Calculated properties

According to HISS, a (110) slab of cubic RbKNaSb in F$\bar{4}$3m (11.5 Å film) has a computed band gap of 0.95 eV.
At the HSE06 level, a (11$\bar{2}$0) slab of rhombohedral Au$_2$SnSb in R3m (4.1 Å film) shows a computed band gap of 0.00 eV.
At the r2SCAN level, a (010) slab of orthorhombic ZrCoGe in Pnma (7.8 Å film) shows a computed band gap of 0.00 eV.
At the HSE06 level, monoclinic Pb$_6$S$_5$Te in C2/m shows a computed band gap of 0.87 eV.
According to BEEF-vdW, a (10$\bar{1}$0) slab of hexagonal HfTiGe in P$\bar{6}$2m (12.1 Å film) has a computed band gap of 0.00 eV.
At the r2SCAN+D3(BJ)+SOC level, a (100) slab of tetragonal AgAl in P4/nmm (5.7 Å film) shows a computed band gap of 0.00 eV.
At the HSE06 level, InGaTe3 in P21/c shows a computed band gap of 1.38 eV.
According to HSE06+D3, a two-dimensional structure of rhombohedral SrCdAsI in R$\bar{3}$m (1 layer) has a computed band gap of 1.45 eV.
At the LDA level, a (001) slab of monoclinic AgAs$_2$ in P2$_1$/c (11.5 Å film) shows a computed band gap of 0.00 eV.
At the rev-vdW-DF2+SOC level, rhombohedral NpO$_2$F$_2$ in R$\bar{3}$m (remark: doubtful) shows a computed band gap of 0.00 eV.
According to PBEsol, Pt5Ag6 in C2/m has a computed band gap of 0.00 eV.
At the r2SCAN-L level, orthorhombic Ga$_2$Al$_3$As$_4$Sb in Imm2 shows a computed band gap of 1.05 eV.
At the HSE06 level, Nb2Cr3Mo in R-3m shows a computed band gap of 0.00 eV.
According to HSE06, In4GaP5 in I-4 has a computed band gap of 1.58 eV. Measurements on Ga0.2In0.8P (alloy, F-43m) find a band gap of 1.54 eV (single crystal, 300 K, direct, absorption).
At the LDA level, Hg2Mg2Zn2SSe5 in Cm shows a computed band gap of 0.77 eV.
At the BEEF-vdW level, a (11$\bar{2}$0) slab of trigonal AcCuTeO$_6$ in P312 (10.4 Å film) shows a computed band gap of 0.24 eV.